First-principles data

At the r²SCAN level, Sc2RuRh [Fm-3m, cubic] shows a magnetic moment of 0.00 μB per atom. According to r²SCAN, LiGaSe2 [I-42d] has a magnetic moment of 0.00 μB per atom. According to r²SCAN, Ba3Nb6Si4O26 [P-62m] has a magnetic moment of 0.00 μB per atom. At the r²SCAN level, YCu2ScTe4 [P2/m, monoclinic] shows a magnetic moment of 0.00 μB per atom. According to r²SCAN+rVV10, LiSr3Tl [Pmmn, orthorhombic] (remark: the magnetic order is undecided) has a magnetic moment of 0.09 μB per atom. At the r²SCAN level, IrN2 [P21/c] shows a magnetic moment of 0.00 μB per atom. According to r²SCAN, TmCo2Ga3 [Cmcm, orthorhombic] (remark: 4f moments left out) has a magnetic moment of 0.00 μB per atom. According to r²SCAN+rVV10, Tm3Ni2Hg2 [Cmmm, orthorhombic] (remark: 4f moments left out) has a magnetic moment of 0.00 μB per atom. At the r²SCAN+U level, CaGaTi(PO4)3 [R3c] shows a magnetic moment of 0.00 μB per atom. At the LDA level, PbHgSe [Cmme, orthorhombic] shows a magnetic moment of 0.00 μB per atom. At the r²SCAN+U level, CaCrF5 [C2/c] shows a magnetic moment of 0.00 μB per atom. At the HSE06 level, CaO2 [I4/mmm, tetragonal] shows a magnetic moment of 0.00 μB per atom. At the r²SCAN+rVV10 level, In4Se3S2 [C2/m, monoclinic] shows a magnetic moment of 0.00 μB per atom. At the r²SCAN+U level, CsTlNiF6 [Imma] shows a magnetic moment of 0.00 μB per atom. At the r²SCAN+rVV10 level, Tb5BiTe5 [C2/m] (remark: 4f moments left out) shows a magnetic moment of 0.00 μB per atom. According to r²SCAN, V3Te4 [C2/m, monoclinic] (remark: the magnetic order is undecided) has a magnetic moment of 1.00 μB per atom.